DFT results

Q: What does r2SCAN give for NbAuZnGa (space group Pmmm)?
A: The G-modulus is 65.5 GPa, the elastic modulus (E) is 172 GPa, the Poisson's ratio is 0.31, the calculated density is 11 g cm⁻³, the bulk modulus B is 152 GPa and the elastic anisotropy (universal index) is 0.31.

Task: estimate the r2SCAN result for Sc3SbS (space group C2/c).
Answer: DOS at the Fermi level 0.72 per eV per atom

Q: What does r2SCAN give for Sc6PdAl5 (space group Cmmm)?
A: The reflectivity for light of wavelength 450 nm is 50 %, the reflectivity for light of wavelength 550 nm is 55 %, the reflectivity for light of wavelength 633 nm is 56 % and the reflectivity for light of wavelength 650 nm is 56 %.

Q: What does r2SCAN give for LaCo2B2N (space group I4/mmm)?
A: The C_abs/V of a small sphere in water (400–700 nm) is 16 μm²/μm³ and the C_abs/V of a small sphere in water (700–1350 nm) is 4.5 μm²/μm³.